{"compound": "clean monoclinic HfO2(001) surface", "system": "N atom (in C3H10NSi; bonded to H and Si, and to 2 Hf of the surface) of reacted SiMe3(NHSiMe3) (split into C3H10NSi (on Hf) and C3H9Si (on O)), surface coverage 0.95 nm⁻²", "method": "r2SCAN+rVV10", "remark": "the surface is metastable, as it has a lower form; other products may be lower", "bond length N-H [Å]": 1.02, "bond length N-Si [Å]": 1.78, "shortest bond length N-Hf (to the surface) [Å]": 2.21, "longest bond length N-Hf (to the surface) [Å]": 2.34, "height above the adsorbate-free surface's top heavy atom [Å]": 0.6}
{"compound": "trimethylsilylated α-cristobalite SiO2(101) (2.4 OSiMe3/nm², 2.4 OH/nm²)", "system": "N atom (in a molecule with no bond to the surface; bonded to H, C and N; donating an H bond to O) of intact adsorbed 1,2,4-triazole, surface coverage 0.61 nm⁻²", "method": "r2SCAN+rVV10", "remark": "one of several forms of this termination", "bond length N-H [Å]": 1.02, "bond length N-C [Å]": 1.34, "bond length N-N [Å]": 1.35, "hydrogen-bond length from H to its acceptor (donated to O) [Å]": 1.81, "height above the adsorbate-free surface's top heavy atom [Å]": -1.3}
{"compound": "β-Si3N4(0001) with 6.0 NH2 and 6.0 NH per nm²", "system": "N atom (in Cl5H5HfN3Si2; bonded to 2 H and Hf; accepting an H bond from N) of the adsorbed product of the step Hf-N-H* + Si2Cl6 → Hf-N-Si(SiCl3)Cl2* + HCl (earlier: HfCl4 binds at N-H and loses Cl as HCl, then NH3 replaces the grafted group's Cl with NH2, releasing HCl (three times); SiCl3 = trichlorosilyl), coverage 0.67 per nm²", "method": "r2SCAN+rVV10", "remark": "the product may have lower forms", "bond length N-H [Å]": 1.02, "bond length N-Hf [Å]": 2.12, "hydrogen-bond length from H to its acceptor (accepted from N) [Å]": 2.16, "height above the adsorbate-free surface's top heavy atom [Å]": 1.2}
{"compound": "clean (111) surface of iridium", "system": "N atom (bonded to 2 H and C, and to Ir of the surface) of intact adsorbed MeNH2, surface coverage 0.98 nm⁻²", "method": "r2SCAN+rVV10", "bond length N-H [Å]": 1.02, "bond length N-C [Å]": 1.48, "bond length N-Ir (to the surface) [Å]": 2.15, "height above the adsorbate-free surface's top heavy atom [Å]": 2.2}
{"compound": "clean (111) surface of copper", "system": "N atom (bonded to H, N and C, and to Cu of the surface) of intact adsorbed tBuNHNH2, surface coverage 1.14 nm⁻²", "method": "r2SCAN+rVV10", "bond length N-H [Å]": 1.02, "bond length N-N [Å]": 1.45, "bond length N-C [Å]": 1.50, "bond length N-Cu (to the surface) [Å]": 2.20, "height above the adsorbate-free surface's top heavy atom [Å]": 2.2}
{"compound": "bare Ru(0001)", "system": "N atom (bonded to H and 2 C, and to Ru of the surface) of intact adsorbed HNEtMe, coverage 0.99 per nm²", "method": "r2SCAN+rVV10", "bond length N-H [Å]": 1.02, "shortest bond length N-C [Å]": 1.47, "longest bond length N-C [Å]": 1.49, "bond length N-Ru (to the surface) [Å]": 2.24, "height above the adsorbate-free surface's top heavy atom [Å]": 2.3}